First-principles data

- monoclinic Sr2LaPtO6(010) surface (space group P2_1/c, No. 14), outermost layer O, subsurface O and Sr: r²SCAN magnetic moment within the atomic spheres of the uppermost Pt atoms 0.50 μ_B
- SrCaCrF7 (space group Pnma), (100) surface, ending in F over CaF4: r2SCAN+U magnetic moment within the atomic spheres of the uppermost Cr atoms 2.28 μ_B
- low-temperature Mn4Al11(001) surface, outermost layer Mn, subsurface 2 Al: r²SCAN magnetic moment within the atomic spheres of the uppermost Mn atoms 3.34 μ_B
- tetragonal Co5Ni4(301) surface (space group I4/mmm, No. 139), outermost layer Co5Ni4, subsurface Co5Ni4: r²SCAN magnetic moment within the atomic spheres of the uppermost Ni atoms 0.81 μ_B, magnetic moment within the atomic spheres of the uppermost Co atoms 2.03 μ_B
- rhombohedral V3Cr3Ga2(10-11) surface (space group R32, No. 155), outermost layer half a plane of Cr, subsurface VCrGa: r²SCAN magnetic moment within the atomic spheres of the uppermost Cr atoms 3.43 μ_B, magnetic moment within the atomic spheres of the uppermost V atoms 1.81 μ_B
- EuPt2 (space group Fd-3m), (110) surface, ending in half a plane of Pt over EuPt: r²SCAN magnetic moment within the atomic spheres of the uppermost Eu atoms 6.79 μ_B
- FeAlF6 (space group R-3), (10-14) surface, ending in F over F and FeAlF2: r2SCAN+U magnetic moment within the atomic spheres of the uppermost Fe atoms 3.84 μ_B
- tetragonal Fe5Si2B(100) surface (space group I4/mcm, No. 140), outermost layer Fe, subsurface Si: r²SCAN magnetic moment within the atomic spheres of the uppermost Fe atoms 2.57 μ_B
- monoclinic Ni2Co3O8(110) surface (space group C2/m, No. 12), outermost layer O, subsurface O and Ni: r²SCAN magnetic moment within the atomic spheres of the uppermost O atoms 0.40 μ_B, magnetic moment within the atomic spheres of the uppermost Ni atoms 1.42 μ_B, magnetic moment within the atomic spheres of the uppermost Co atoms 0.54 μ_B
- monoclinic FeP3O11(010) surface (space group C2/c, No. 15), outermost layer O (out of PO3), subsurface 2 O, 2 O (out of PO3), 2 P, half a plane of O, 2 O, PO (out of PO3), 2 O, 2 Fe, 2 O, 2 O, PO2 (out of PO3) and 2 P: r2SCAN+U magnetic moment within the atomic spheres of the uppermost Fe atoms 3.93 μ_B
- hexagonal CrAs(0001) surface (space group P6_3/mmc, No. 194), outermost layer half a plane of As, subsurface Cr: r²SCAN magnetic moment within the atomic spheres of the uppermost Cr atoms 3.08 μ_B
- monoclinic HfVO4(010) surface (space group C2/m, No. 12), outermost layer HfVO4, subsurface HfVO4: r2SCAN+U magnetic moment within the atomic spheres of the uppermost V atoms 0.72 μ_B
- monoclinic CaCo3(P2O7)2(100) surface (space group P2_1/c, No. 14), outermost layer O (out of PO), subsurface half a plane of Ca, P (out of PO) and O: r2SCAN+U magnetic moment within the atomic spheres of the uppermost Co atoms 2.56 μ_B
- cubic Co4B6O13(110) surface (space group I-43m, No. 217), outermost layer half a plane of B, subsurface 2 O: r2SCAN+U magnetic moment within the atomic spheres of the uppermost Co atoms 2.51 μ_B
- NbCoRuZn (space group F-43m), (110) surface, ending in NbCoRuZn over NbCoRuZn: r²SCAN magnetic moment within the atomic spheres of the uppermost Co atoms 1.58 μ_B
- cubic UAu2In(110) surface (space group Fm-3m, No. 225), outermost layer UAu2In, subsurface UAu2In: r²SCAN magnetic moment within the atomic spheres of the uppermost U atoms 2.67 μ_B